BiTe2Y3 (space group Immm) | r²SCAN+rVV10 | DOS at EF with SOC: 0.48 per eV per atom